monoclinic NbPd(100) slab (space group C2/m), t_film = 13.6 Å by MS1 -> electronic density of states near the Fermi level (within about 0.2 eV) 0.884 states/eV per atom
tetragonal As2EuRu2(101) slab (space group I4/mmm), t_film = 7.7 Å by HSE06 (remark: doubtful: it includes the strain energy of another functional's geometry) -> surface energy γ 1.47 J/m2
trigonal Al3As2In3P4 (space group P3m1), Si-for-P substitution (Si_P) (site 4 of 4), 1 out of 12 by r2SCAN -> ΔE_sub 2.20 eV
Mg6RhIn2 (space group P31m), Al substituting for In, 1 in 12 by HSE06 -> ΔE_sub 0.41 eV
tetragonal BaO6SrTi2 (space group P4mm) by r2SCAN+rVV10 -> electron effective mass m* 0.63 m₀
cubic AlCuNiTi (space group F-43m) by PET-OMat-S (machine-learned potential) (remark: without LO-TO splitting) -> ω_max(Γ) 302 cm⁻¹
monoclinic Br4MnPb (space group P2/m), 2D form, 2-layer slab by r2SCAN+rVV10 -> largest atomic spin magnetic moment 4.622 μB
Nb2Ru3Al (space group P4/mmm) by MS0 (remark: doubtful: it includes the strain energy of another functional's geometry) -> formation energy per atom -0.54 eV per atom
monoclinic Mg3O4Zn(010) slab (space group Cm), t_film = 4.9 Å by HSE06 -> calculated band-gap energy 3.97 eV
tetragonal InO4Pd2 (space group I41/a), neutral Pd vacancy defect (v_Pd), 28-atom supercell by HSE06 -> electronic density of states near the Fermi level (within about 0.4 eV) 0.307 states/eV per atom
orthorhombic K2P3 (space group Fddd), Ba-for-K substitution (Ba_K) (8-fold site), 1 out of 16 by MACE-MPA-0 (machine-learned potential) -> ΔE_sub -0.89 eV
MgZr3Pt2PdIn2 (space group Amm2), (010) surface, 13.1 Å film by HSE06 -> electronic density of states near the Fermi level (within about 0.2 eV) 0.584 states/eV per atom